Calculated properties

With r2SCAN ΔSCF on r2SCAN+rVV10 geometries, we obtain for a surface Cu atom (bonded to 9 Cu, and to Cl of the adsorbate; level with the adsorbate-free surface's top heavy atom; one of 6 alike) beside reacted GeCl2 (split into Ge (on Cu) and 2 × Cl (on Cu)) on Cu(111) (clean surface) (coverage 1.14 per nm²) (remark: its lab check passed, but had no case like this; other products may be lower) a Cu 2p3/2 core-level binding energy relative to EF (calibrated against one experimental peak) of 932.61 eV, a binding energy offset of the copper 2p3/2 photoemission peak from the substrate's own peak of -0.19 eV, a Cu 2p3/2 initial-state shift vs. the substrate line of -0.38 eV and a Cu 2p3/2 final-state shift vs. the substrate line of 0.19 eV.